DFT results

With DFT-PBEsol, we obtain for Ag2 Ba1 S3 Se1 Si1 (space group P1, triclinic) a strong-absorption edge at α = 10 × 10⁴ cm⁻¹ of 2.501 eV, a reflectivity R(λ = 589 nm) of 27.57 %, a refractive index at 589 nm of 3.208, an optical extinction coefficient at a wavelength of 589 nm of 0.095, a refractive index at 193 nm of 2.021 and an optical extinction coefficient at a wavelength of 193 nm of 1.835.
Calculations on MgTe (space group Fm-3m) (+0.5% uniaxial strain along [001]) with DFT-HSE06 yield a strong-absorption edge at α = 10 × 10⁴ cm⁻¹ of 3.155 eV, a reflectivity R(λ = 589 nm) of 25.11 %, a refractive index at 589 nm of 3.009, an optical extinction coefficient at a wavelength of 589 nm of 0.000, a refractive index at 193 nm of 2.003 and an optical extinction coefficient at a wavelength of 193 nm of 2.710.
With TPSSh, we obtain for ordered Cd0.625Hg0.375S (space group P3m1, trigonal) (ordering with P3m1 symmetry, 12% of pairs unlike) a strong-absorption edge at α = 10 × 10⁴ cm⁻¹ of 2.719 eV, a reflectivity R(λ = 589 nm) of 19.98 %, a refractive index at 589 nm of 2.585, an optical extinction coefficient at a wavelength of 589 nm of 0.265, a refractive index at 193 nm of 2.277 and an optical extinction coefficient at a wavelength of 193 nm of 1.120.
Calculations on Ni2In-type SrF2 (at p = 12 GPa) with r2SCAN-L yield a strong-absorption edge at α = 10 × 10⁴ cm⁻¹ of 8.135 eV, a reflectivity R(λ = 589 nm) of 5.657 %, a refractive index at 589 nm of 1.624, an optical extinction coefficient at a wavelength of 589 nm of 0.000, a refractive index at 193 nm of 1.769 and an optical extinction coefficient at a wavelength of 193 nm of 0.000. When SrF2 (Fm-3m) at ambient pressure is measured, the refractive index is 1.44 (nominal over transparency range).
With DFT-PBEsol, we obtain for Cl5 Rb2 Se1 V1 (space group I4mm, tetragonal) a strong-absorption edge at α = 10 × 10⁴ cm⁻¹ of 1.441 eV, a reflectivity R(λ = 589 nm) of 33.97 %, a refractive index at 589 nm of 2.195, an optical extinction coefficient at a wavelength of 589 nm of 1.757, a refractive index at 193 nm of 1.592 and an optical extinction coefficient at a wavelength of 193 nm of 0.364.
Calculations on Ba2 Hg1 Mo1 O6 (space group Fm-3m, cubic) with DFT-r2SCAN yield a strong-absorption edge at α = 10 × 10⁴ cm⁻¹ of 3.548 eV, a reflectivity R(λ = 589 nm) of 19.75 %, a refractive index at 589 nm of 2.600, an optical extinction coefficient at a wavelength of 589 nm of 0.000, a refractive index at 193 nm of 2.087 and an optical extinction coefficient at a wavelength of 193 nm of 0.800.
Calculations on ordered Li4Sn0.5Ge0.5O4 (space group Amm2, orthorhombic) (strained +1.5% in shear between [010] and [001]) with DFT-r2SCAN yield a strong-absorption edge at α = 10 × 10⁴ cm⁻¹ of 4.602 eV, a reflectivity R(λ = 589 nm) of 7.712 %, a refractive index at 589 nm of 1.769, an optical extinction coefficient at a wavelength of 589 nm of 0.000, a refractive index at 193 nm of 1.905 and an optical extinction coefficient at a wavelength of 193 nm of 0.315.
Calculations on CuGaO2 (space group Pna21) (-0.8% uniaxial strain along [001]) with DFT-r2SCAN yield a strong-absorption edge at α = 10 × 10⁴ cm⁻¹ of 2.308 eV, a reflectivity R(λ = 589 nm) of 16.17 %, a refractive index at 589 nm of 2.252, an optical extinction coefficient at a wavelength of 589 nm of 0.412, a refractive index at 193 nm of 1.889 and an optical extinction coefficient at a wavelength of 193 nm of 0.694.
Calculations on Cd1 I3 (space group C2, monoclinic) (ε_biax = +1.6% in the (100) plane) with DD-r2SCANH yield a strong-absorption edge at α = 10 × 10⁴ cm⁻¹ of 3.823 eV, a reflectivity R(λ = 589 nm) of 12.81 %, a refractive index at 589 nm of 2.115, an optical extinction coefficient at a wavelength of 589 nm of 0.000, a refractive index at 193 nm of 1.802 and an optical extinction coefficient at a wavelength of 193 nm of 0.853.
With DFT-r2SCAN, we obtain for O6 Sn2 V1 (space group P42/mnm, tetragonal) (at the lattice parameters of MoSn2O6) a strong-absorption edge at α = 10 × 10⁴ cm⁻¹ of 2.528 eV, a reflectivity R(λ = 589 nm) of 21.36 %, a refractive index at 589 nm of 2.719, an optical extinction coefficient at a wavelength of 589 nm of 0.013, a refractive index at 193 nm of 1.911 and an optical extinction coefficient at a wavelength of 193 nm of 1.131.
With rev-vdW-DF2, we obtain for Mn1 Se1 (space group P-3m1, trigonal) ((0001) plane strained biaxially by +2%, remaining dimensions unchanged) a strong-absorption edge at α = 10 × 10⁴ cm⁻¹ of 1.451 eV, a reflectivity R(λ = 589 nm) of 32.71 %, a refractive index at 589 nm of 3.302, an optical extinction coefficient at a wavelength of 589 nm of 1.059, a refractive index at 193 nm of 1.688 and an optical extinction coefficient at a wavelength of 193 nm of 1.413. As measured, unstrained Mn1 Se1 (Fm-3m) has a refractive index of 2.83 (long-wavelength limit, n infinity).
Calculations on Au1 Cl6 Cu1 K2 (space group I4/mmm, tetragonal) with AM05 yield a strong-absorption edge at α = 10 × 10⁴ cm⁻¹ of 0.446 eV, a refractive index at 589 nm of 1.065, an optical extinction coefficient at a wavelength of 589 nm of 1.057, a refractive index at 193 nm of 1.965 and an optical extinction coefficient at a wavelength of 193 nm of 0.352.